| crystal | system | functional | remark | adsorption energy (negative if bound) [eV] |
|---|---|---|---|---|
| adsorbed HCN on tetragonal WSi$_2$(112) (Si termination, 12.1 N/nm² preadsorbed) | 1.24 nm² cell | rev-vdW-DF2 | this method missed its lab check on clean surfaces; the surface itself rearranges; the layer rearranges into a lower form than its reference; the layer has a lower arrangement that the search missed; may include a further rebuilding of the surface | -2.15 |